DFT results

ordered Mo0.5W0.5Se2, nanosheet by DFT-PBEsol (remark: doubtful: the cell and its end members may not have kept one structure) => alloy formation energy referenced to the corresponding MoSe2 and WSe2 sheets -1.661 meV per atom